Calculated properties

At the r2SCAN level, a Zn atom (bonded to 4 O at 1.87 to 2.13 Å) in amorphous InGaZnO4 of low density (5.53 g/cm³) (defect-free, quenched sample 3) (remark: such values missed their lab check; a learned potential made the glass) shows a quadrupole coupling C_Q of ⁶⁷Zn of 24.1 MHz and a field-gradient asymmetry η of 0.66.